First-principles data

r²SCAN gives Cu in dilute solid solution in LiNa$_{7}$ in P4/mmm an enthalpy of solution at saturation relative to that from the pure element of 0.07 eV.